Computed values

| Compound | Symmetry | Case | Method | Remark | Calculated band gap [eV] | measured |
|---|---|---|---|---|---|---|
| SbTlF6 | R-3, #148 | - | TPSSh | doubtful: it relaxed to a cell whose proportions differ from the given one's by over 8% | 5.09 | - |
| SrTiO3 | R3c, #161 | - | DFT-PBEsol | - | 2.13 | SrTiO3 (cubic perovskite, Pm-3m): band gap = 3.2 eV |
| In3ScO6 | R-3, #148 | - | evGW0@r2SCAN | - | 3.46 | - |
| rhombohedral MoS2 | - | -0.8% biaxial strain in the (0001) plane | HSE06+D3(BJ) | - | 1.51 | - |